Calculated properties

CCSD(T)//ωB97X-D3(BJ) run on the gas-phase dissociative electron attachment e⁻ + AuCl(NH3) → Au(NH3)⁻ (as loosely held pieces) + Cl (remark: not checked against measurements) finished: 0 K thermochemical limit for the reaction = 2.31 eV
r²SCAN-D4//ωB97X-D3(BJ) run on gas-phase dissociative ionization e⁻ + TaCl4(dmp) → TaCl4 + dmp⁺ (rearranged) + 2 e⁻, dmp: 3-dimethylaminopropyl (remark: not checked against measurements) finished: 0 K thermochemical limit for the reaction = 8.15 eV